[r²SCAN-D4//ωB97X-D3(BJ)] the gas-phase dissociative ionization e⁻ + ZrO → Zr⁺ + O + 2 e⁻ (remark: not checked against measurements; a ground state's spin is unsure; an atom's spin-orbit lowering may be too small): thermochemical threshold Eth(0 K) = 14.31 eV
[CCSD(T)//ωB97X-D3(BJ)] the gas-phase dissociative electron attachment e⁻ + BHBr2 → BBr2⁻ + H (remark: not checked against measurements): thermochemical threshold Eth(0 K) = 2.68 eV
[PBE0-D3(BJ)//ωB97X-D3(BJ)] gas-phase dipolar dissociation e⁻ + CF3CHFCHF2 → CF3CHF⁻ + CHF2⁺ + e⁻, parent molecule: 1,1,1,2,3,3-hexafluoropropane (remark: not checked against measurements): thermochemical threshold Eth(0 K) = 11.18 eV
[ωB97M-V//ωB97X-D3(BJ)] electron-induced dipolar dissociation of gaseous AlH(CF3) into H⁻ and Al(CF3)⁺ (remark: not checked against measurements): thermochemical threshold Eth(0 K) = 9.57 eV
[ωB97M-V//ωB97X-D3(BJ)] gas-phase dissociative electron attachment e⁻ + SnMe3(SMe) → SnMe3⁻ + SMe (remark: not checked against measurements): thermochemical threshold Eth(0 K) = 1.52 eV
[ωB97M-V//ωB97X-D3(BJ)] gas-phase electron-impact dissociative ionization e + Zn(OH)2 → Zn(OH)⁺ + OH + 2e (remark: not checked against measurements): thermochemical threshold Eth(0 K) = 12.84 eV
[CCSD(T)//ωB97X-D3(BJ)] the gas-phase dissociative ionization e⁻ + AsOBr → AsO⁺ + Br + 2 e⁻ (remark: not checked against measurements): thermochemical threshold Eth(0 K) = 11.05 eV
[PBE0-D3(BJ)//ωB97X-D3(BJ)] gas-phase dissociative electron attachment e⁻ + MoCpCl → MoCl + Cp⁻ (remark: not checked against measurements): thermochemical threshold Eth(0 K) = 2.00 eV